DFT results

Crystal	Space group	System	Theory	Remark	Result	measured
Sr2Zn2O2SeTe	P3m1	-	r2SCAN	-	volume 22.0 Å³/atom	-
Al₆CuSi₂	P-62m	-	rSCAN	-	density of states within about 0.2 eV of the Fermi level 0.348 states/eV per atom	-
In2Al2GaN4As	Imm2	-	LDA	-	volume 14.0 Å³/atom	-
SiGe	P-4m2	-	r2SCAN	-	formation energy 0.01 eV/atom	-
K2TlVSe4	I-42m	-2% uniaxial strain along [001]	DD-PBE0	-	calculated smallest direct gap 2.477 eV	-
BiInS3	P21/m	+0.8% biaxial strain in the (010) plane	r2SCAN	-	lowest optical phonon at the zone centre (negative if imaginary) 40.94 cm⁻¹; mean electronic relative permittivity 8.525; long-wavelength refractive index (mean over directions) 2.920	-
Al₂CuAg	I-4m2	-	r2SCAN	-	volume 14.8 Å³/atom	-
A15 W	-	+1.5% biaxial (001) strain at constant perpendicular cell length	AM05	-	density of states within about 0.2 eV of the Fermi level 0.310 states/eV per atom; energy relative to the unstrained cell 17.17 meV/atom; mean in-plane stress, positive in tension 11.42 GPa	-
RhW	Pmma	+2.4% biaxial (010) strain at constant perpendicular cell length	optB88-vdW	-	calculated band gap 0.00 eV	unstrained RhW (phase not stated): band gap 0 eV (a metal, no gap)
LuYO₂H₂	P-4m2	-	PBEsol	-	lowest optical phonon at the zone centre (negative if imaginary) 90.06 cm⁻¹; mean electronic relative permittivity 5.022; long-wavelength refractive index (mean over directions) 2.241; birefringence (extraordinary less ordinary index) 0.000	-
TaSn₂Se₄Te₂	C2/m	(001) plane strained biaxially by -1%	rVV10	-	longest distance from Se to its first shell of neighbours 2.858 Å; strain normal to the (001) plane 1.083 %	-
Mg₄TeSe₃	Pm-3m	-	r2SCAN-L	-	energy of mixing from MgSe and MgTe in the Fm-3m structure 43.50 meV/atom	-
PbGaIO₆	P312	-	LDA	doubtful: it includes the strain energy of another functional's geometry	formation energy -1.39 eV/atom	-
MgCu2GeTe4	I-42m	at 2 GPa	r2SCAN	without LO-TO splitting	highest zone-center phonon frequency 277 cm-1	-
FeNaO₃	R-3c	-	PBEsol	not the ground state	lowest optical phonon at the zone centre (negative if imaginary) -270.6 cm⁻¹	-
Ga₃Sc₅N₈	R-3m	-	r2SCAN	-	density 5.338 g/cm³; mean distance to the nearest neighbour 2.186 Å; lattice constant a 3.130 Å; lattice constant c 60.07 Å; mean distance from the Ga site to its 6 nearest neighbours 2.159 Å	-
Pt₂TaMgSr	I-4m2	-	BEEF-vdW	-	volume 22.3 Å³/atom	-
MgVO2	C2/m	+2% uniaxial strain along [100]	r2SCAN	-	calculated band gap 1.50 eV	-
ZnBeSe₂	Pmn2₁	-	r2SCAN	-	calculated band gap 2.91 eV	-
AlNi₆Nb	P-6m2	-	r2SCAN	doubtful	phonon-limited resistivity at 300 K 43.6 μΩ cm	-
PbMnAg₂Se₄	I-42m	-	r2SCAN-L	-	density of states within about 0.2 eV of the Fermi level 0.489 states/eV per atom; spin polarisation near the Fermi level 30.63 %; largest spin moment on one atom 3.979 μB	-
PdAgH₃	P6₃/mmc	at the lattice parameters of KPdH₃	r2SCAN	without LO-TO splitting	highest zone-center phonon frequency 1417 cm-1	-
AgZr₄	I4/mmm	-	PBEsol	-	resistivity from phonons at 300 K (in the basal plane) 51.04 μΩ cm; resistivity from phonons at 300 K (along c) 62.72 μΩ cm; electron-phonon coupling constant λ 0.607; electrons' mean free path at 300 K 3.662 nm	-
IrSrGe₂	R-3m	-	LDA	-	volume 20.1 Å³/atom	-
Ag₂MgGeSe₄	I-4	-	PET-MAD-S 1.6 (machine-learned potential)	-	volume 25.8 Å³/atom	-
ZnCu₂Ni	P4/mmm	-	HISS	-	density of states within about 0.2 eV of the Fermi level 0.212 states/eV per atom; mean Fermi velocity 9.072 10⁵ m/s	-
Lu10CuAu	I4/mmm	-	r2SCAN	-	volume 26.6 Å³/atom	-
Ir₂CaSiGe	I4mm	-	HSE06	-	density of states within about 0.2 eV of the Fermi level 0.213 states/eV per atom; shear modulus (Hill average) 91.31 GPa; Young's modulus (Hill average) 225.9 GPa; elastic constant C11 292.1 GPa; elastic constant C12 103.8 GPa; elastic constant C13 75.21 GPa	-
PtRuW₂	P4/mmm	-	SOGGA	without LO-TO splitting	highest zone-center phonon frequency 220 cm-1	-
AlCuAg₂	P2/m	-	r2SCAN	-	phonon-limited resistivity at 300 K 6.9 μΩ cm	-
Ti3Au	P4/mmm	-	LDA (VWN)	-	density of states within about 0.2 eV of the Fermi level 1.045 states/eV per atom; mean Fermi velocity 2.017 10⁵ m/s	-
PtNb₂	I4/mcm	(001) plane strained biaxially by -0.8%	PBEsol	-	density of states within about 0.2 eV of the Fermi level 0.959 states/eV per atom; energy relative to the unstrained cell 3.186 meV/atom; mean in-plane stress, positive in tension -3.647 GPa	-